Computed values

Q: What does DFT (LDA) give for Nb$_{2}$CN (space group R$\bar{3}$m, No. 166) (+3.6% (0001) biaxial strain, out-of-plane dimension fixed)?
A: The average nearest-neighbor distance ⟨d$_{NN}$⟩ is 2.238 Å, the min. Nb–1NN distance is 2.229 Å and the maximum distance from Nb to its first-shell neighbors is 2.269 Å.

Q: What does DFT-PBE give for MgZnAl$_{4}$O$_{8}$ (space group F$\bar{4}$3m, No. 216) (+2.25% (001) biaxial strain, out-of-plane dimension fixed)?
A: The average nearest-neighbor distance ⟨d$_{NN}$⟩ is 1.952 Å, the min. O–1NN distance is 1.941 Å and the maximum distance from O to its first-shell neighbors is 2.008 Å.

Task: estimate the DFT-PBEsol result for Cd$_{3}$SnS$_{4}$ (space group Cmmm, No. 65) (same cell size and shape as Cd$_{3}$ZnS$_{4}$).
Answer: average nearest-neighbor distance ⟨d$_{NN}$⟩ 2.635 Å and mean distance between the tin site and the 2 closest atoms 2.708 Å

Q: What does DFT (r2SCAN) give for LaAlO$_{3}$ (space group I4/mcm, No. 140) (+1.5% [110]/[001] shear strain)?
A: The average nearest-neighbor distance ⟨d$_{NN}$⟩ is 2.020 Å, the min. Al–1NN distance is 1.898 Å and the maximum distance from Al to its first-shell neighbors is 1.905 Å.

Q: What does DFT-PBEsol give for AgMg3 (space group P63/mmc) (on the lattice of AgPb3)?
A: The average nearest-neighbor distance ⟨d$_{NN}$⟩ is 3.251 Å and the mean distance between the magnesium site and the 12 closest atoms is 3.358 Å.

Task: estimate the PBE+D3(BJ) result for TiSTe (space group P$\bar{3}$m1, No. 164) (same cell size and shape as MoSTe).
Answer: average nearest-neighbor distance ⟨d$_{NN}$⟩ 2.506 Å and mean distance between the titanium site and the 6 closest atoms 2.580 Å

Task: estimate the PBE+D3(BJ) result for HfZrS4 (space group P2/m) (+4.5% shear strain between [010] and [100]).
Answer: average nearest-neighbor distance ⟨d$_{NN}$⟩ 2.537 Å, min. S–1NN distance 2.534 Å and maximum distance from S to its first-shell neighbors 2.557 Å

Q: What does PBE+D3(BJ) give for SnMoSe$_{4}$ (space group P2$_{1}$/m, No. 11) (+4.5% [010]/[100] shear strain)?
A: The average nearest-neighbor distance ⟨d$_{NN}$⟩ is 2.602 Å, the min. Sn–1NN distance is 2.650 Å and the maximum distance from Sn to its first-shell neighbors is 2.684 Å.

Task: estimate the PBE+D3(BJ) result for TiMoSe3Te (space group P3m1) (on the lattice of WMoSe3Te).
Answer: average nearest-neighbor distance ⟨d$_{NN}$⟩ 2.557 Å and mean distance between the titanium site and the 6 closest atoms 2.533 Å

Task: estimate the DFT-PBE result for Ge$_{3}$Si$_{2}$ (space group R3m, No. 160) (-2.4% (0001) biaxial strain, out-of-plane dimension fixed).
Answer: average nearest-neighbor distance ⟨d$_{NN}$⟩ 2.387 Å, min. Ge–1NN distance 2.387 Å and maximum distance from Ge to its first-shell neighbors 2.466 Å

Q: What does DFT-PBEsol give for an atomically thin sheet of Zr$_{2}$VWSe$_{8}$ (under an in-plane biaxial strain of +2.4%) (remark: not the ground state)?
A: The average nearest-neighbor distance ⟨d$_{NN}$⟩ is 2.567 Å, the thickness d from the bottommost to the topmost atom is 3.245 Å, the min. V–1NN distance is 2.537 Å and the maximum distance from V to its first-shell neighbors is 2.547 Å.

Q: What does DFT-PBE give for rock-salt InN (same cell size and shape as ZrN)?
A: The average nearest-neighbor distance ⟨d$_{NN}$⟩ is 2.297 Å and the mean distance between the indium site and the 6 closest atoms is 2.297 Å.

Task: estimate the DFT-PBE result for YGaAlN3 (space group P3m1) (on the lattice of ScGaAlN3).
Answer: average nearest-neighbor distance ⟨d$_{NN}$⟩ 1.926 Å and mean distance between the yttrium site and the 4 closest atoms 2.135 Å

Q: What does DFT-PBE give for Zn$_{3}$Ga$_{2}$O$_{6}$ (space group R3m, No. 160) (+4.5% [11$\bar{2}$0]/[1$\bar{1}$00] shear strain)?
A: The average nearest-neighbor distance ⟨d$_{NN}$⟩ is 1.975 Å, the min. Zn–1NN distance is 1.991 Å and the maximum distance from Zn to its first-shell neighbors is 2.000 Å.

Task: estimate the DFT-PBEsol result for an atomically thin sheet of HfNbS$_{4}$.
Answer: average nearest-neighbor distance ⟨d$_{NN}$⟩ 2.478 Å, thickness d from the bottommost to the topmost atom 3.013 Å, lattice parameter a 3.441 Å, cell length b 5.996 Å and mean distance between the sulfur site and the 3 closest atoms 2.495 Å

Task: estimate the DFT-PBEsol result for an atomically thin sheet of Hf$_{4}$N$_{4}$Cl$_{3}$Br.
Answer: average nearest-neighbor distance ⟨d$_{NN}$⟩ 2.281 Å, thickness d from the bottommost to the topmost atom 5.713 Å, lattice parameter a 6.961 Å, cell length b 8.228 Å and mean distance between the hafnium site and the 4 closest atoms 2.120 Å

Q: What does DFT-PBE give for W$_{2}$PtNi (space group Pmmm, No. 47) (+1.5% (001) biaxial strain, out-of-plane dimension fixed)?
A: The average nearest-neighbor distance ⟨d$_{NN}$⟩ is 2.634 Å, the min. Ni–1NN distance is 2.705 Å and the maximum distance from Ni to its first-shell neighbors is 2.763 Å.

Q: What does DFT (r2SCAN) give for W$_{3}$MoGeSi$_{7}$ (space group Cm, No. 8) (+2.4% (001) biaxial strain, out-of-plane dimension fixed)?
A: The average nearest-neighbor distance ⟨d$_{NN}$⟩ is 2.624 Å, the min. Ge–1NN distance is 2.637 Å and the maximum distance from Ge to its first-shell neighbors is 2.733 Å.

Q: What does DFT-PBEsol give for TlNdTe2 (space group R-3m) (on the lattice of CsNdTe2)?
A: The average nearest-neighbor distance ⟨d$_{NN}$⟩ is 3.333 Å and the mean distance between the thallium site and the 6 closest atoms is 3.694 Å.

Task: estimate the DFT (r2SCAN) result for Zr$_{3}$Ta$_{3}$Mo$_{2}$Si$_{4}$ (space group Amm2, No. 38) (+3.6% [100]/[001] shear strain).
Answer: average nearest-neighbor distance ⟨d$_{NN}$⟩ 2.611 Å, min. Ta–1NN distance 2.601 Å and maximum distance from Ta to its first-shell neighbors 3.357 Å

Q: What does DFT-PBEsol give for MgCd$_{3}$Hg$_{3}$Te$_{7}$ (space group R3m, No. 160) (+2% (0001) biaxial strain, out-of-plane dimension fixed)?
A: The average nearest-neighbor distance ⟨d$_{NN}$⟩ is 2.843 Å, the min. Hg–1NN distance is 2.849 Å and the maximum distance from Hg to its first-shell neighbors is 2.860 Å.

Task: estimate the DFT-PBEsol result for BaSrZr$_{2}$O$_{6}$ (space group Fm$\bar{3}$m, No. 225) (+3.38% [110]/[001] shear strain).
Answer: average nearest-neighbor distance ⟨d$_{NN}$⟩ 2.242 Å, min. O–1NN distance 2.077 Å and maximum distance from O to its first-shell neighbors 2.077 Å

Q: What does DFT-PBE give for CdB$_{2}$ZrO$_{6}$ (space group R$\bar{3}$, No. 148) (+2% (0001) biaxial strain, out-of-plane dimension fixed)?
A: The average nearest-neighbor distance ⟨d$_{NN}$⟩ is 1.570 Å, the min. O–1NN distance is 1.394 Å and the maximum distance from O to its first-shell neighbors is 1.394 Å.

Q: What does DFT-PBEsol give for ThPt$_{5}$ (space group P6/mmm, No. 191) (same cell size and shape as ThCo$_{5}$)?
A: The average nearest-neighbor distance ⟨d$_{NN}$⟩ is 2.492 Å and the avg. 1NN shell distance (Pt site) is 2.429 Å.